Calculations on orthorhombic LiLa2HO3 (Immm, #71) with G0W0 from r²SCAN, before the exciton yield a calculated G₀W₀ quasiparticle gap (excitonic effects neglected) of 3.87 eV.
With G0W0 from r²SCAN, before the exciton, we obtain for trigonal magnesium fluosilicate (P312, #149) a calculated G₀W₀ quasiparticle gap (excitonic effects neglected) of 13.58 eV.
With G0W0 from r²SCAN, before the exciton, we obtain for tetragonal MgAl2ZrN4 (I-4, #82) a calculated G₀W₀ quasiparticle gap (excitonic effects neglected) of 4.73 eV.
With G0W0 from r²SCAN, before the exciton, we obtain for tetragonal LiZn2AlS4 (I-42m, #121) a calculated G₀W₀ quasiparticle gap (excitonic effects neglected) of 4.75 eV.